First-principles data

At the ωB97M-V/SMD//B3LYP-D4 level, the Si–Si bond-breaking reaction of OH⁻ with SiF3-SiF3, a cluster model for silicon, in water (3 further explicit waters, etchant at 1 mol/L, associative path) (remark: this method missed its lab check; the vibrations don't confirm a saddle) shows an electronic energy of the third transition state relative to the separated reactants (Si-O forms) of -162.5 kJ/mol. At the ωB97M-V/SMD//B3LYP-D4 level, the reaction in water in which H2O2, acting with the H3O⁺ cation, oxidizes the Ga–P bond of Ga(OH)2(H2O)-PH2 (a molecular model of GaP) (3 further explicit waters, etchant at 1 mol/L, its parts already together, multistep oxidation) (remark: this method missed its lab check; probably too high, as this functional overestimates saddles with a long O-O bond; includes the metal's uptake of water; the metal may hold too few waters) shows an electronic energy of the third transition state relative to the separated reactants (P-O forms, Ga-P breaks, O-O breaks and H transfer) of 9.9 kJ/mol. According to ωB97M-V/SMD//B3LYP-D4, the WO2(OH)-OWO2OH + HF2⁻ + NH4⁺ reaction (aqueous, W-O cleavage, WO3 cluster model) (3 further explicit waters, etchant at 1 mol/L, its parts already together, a path on which the metal first binds the new group) (remark: this method missed its lab check; the vibrations don't confirm a saddle; includes the metal's uptake of water; the metal may hold too few waters; forms with a further bridge, which can be much lower, were left out) has an electronic energy of the third transition state relative to the separated reactants (W-O breaks) of -132.7 kJ/mol.